Calculated properties

- IrCu₂Br₆ in R3̄: r2SCAN+D3(BJ) crystallographic density Dx 6.171 g/cm³, average nearest-neighbor distance 2.514 Å, a-axis lattice constant 6.444 Å, unit-cell edge length c 17.93 Å, avg. distance from Cu to its 6 NNs 2.613 Å
- Cd₄SSe₂Te in Amm2, neutral point defect V(Se), 32-atom cell: r2SCANh computed maximum bandgap in the neighbourhood of the Fermi energy 1.641 eV, computed highest occupied to lowest unoccupied eigenvalue gap 1.641 eV
- W₂Nb₂S₇Te in P3m1, point defect Sb(W) (site 2 of 2), 1 in 6: MS0 DOS within ~0.4 eV of EF 0.485 states/eV per atom
- Sn₂AgTeSe₃ in R3̄m, neutral point defect Arᵢ, 28-atom cell: PBEsol (remark: doubtful: a reported test of magnetic order or of stability may not show what is said of it) DOS within ~0.4 eV of EF 0.289 states/eV per atom
- Al₃B₂As₅ in I4̄m2, (1 0 0) surface plane, 5.6 Å film: LDA work function φ 4.9 eV
- tetragonal LaVO4 in I41/amd, Ga substituting for V, 1 in 6: WC (remark: doubtful: it includes the strain energy of another functional's geometry) ΔE_sub 7.9 eV
- Al₂InP₂As in I4̄m2, (1 0 0) surface plane, 8.0 Å film: LDA (remark: doubtful: it includes the strain energy of another functional's geometry) γ_surf 0.9 J m⁻²
- ordered Ca₄Mg₂.₅Zn₀.₅ in Cmmm: r2SCAN avg. distance from Zn to its 12 NNs 3.466 Å
- PtV₇ in Im3̄m, point defect Pd(Pt), 1 in 4: MACE-MPA-0 (machine-learned potential) ΔE_sub 1.0 eV
- tristrontium dibismuthide in P3̄m1, (112̄0) surface plane, 14.1 Å film: r2SCAN γ_surf 0.5 J m⁻²
- Nb₃Ti₃GeSi₂, (101̄0)-oriented slab, about 12 Å thick (on the ordered crystal's own axes): v2-sregTM work function φ 4.3 eV
- indium bismuthide in Pmmn, (0 1 0) surface plane, 14.1 Å film: LDA (remark: doubtful) DOS within ~0.2 eV of EF 0.540 states/eV per atom
- Hf3TaSe8 in P-3m1, neutral Ta-on-Hf antisite (site 2 of 2), 36-atom cell, from the pure elements: LDA (remark: doubtful: it includes the strain energy of another functional's geometry) energy of formation 2.0 eV
- BeGeN₂ in Pna2₁, (0 1 0) surface plane, 14.8 Å film: r2SCAN valence band maximum below the vacuum level 6.3 eV
- AlSiP₃ in Pnma, (1 0 0) surface plane, 5.9 Å film: SCAN (remark: doubtful: the cells may differ in a second way, such as a distortion that only some of them made, so their differences needn't come from the stated change) valence band maximum below the vacuum level 5.4 eV
- Al₃PtY₃Si₂ in P6̄2m, (101̄0) surface plane, 5.9 Å film: LDA work function φ 3.4 eV
- Ta4Ru5Zn in P4/mmm: r2SCAN+SOC DOS within ~0.4 eV of EF 0.805 states/eV per atom
- ZnPd₄Ti₄ in I4/mmm, (0 0 1) surface plane, 3.8 Å film: r2SCAN computed energy band gap 0.0 eV
- SrGaSi in I41md, neutral C interstitial, 30-atom cell, from the pure elements: PBEsol energy of formation 2.1 eV
- W₈Nb₂Ta in C2/m: r2SCAN+rVV10 (remark: doubtful: it includes the strain energy of another functional's geometry) formation energy per atom -0.1 eV/atom
- Ni7Zn3 in C2/m, (010) surface, 5.4 Å film: HISS computed energy band gap 0.0 eV
- BiPdHf in P6̄2m: PET-OMat-S (machine-learned potential) average volume per atom 21 Å³ per atom
- La6Te3SeS2 in C2/m, (010) surface, 12.9 Å film: r2SCAN γ_surf 0.9 J m⁻²
- PtRh₃ in P4/mmm, (1 1 0) surface plane, 5.7 Å film: r2SCAN (remark: doubtful) DOS within ~0.2 eV of EF 1.410 states/eV per atom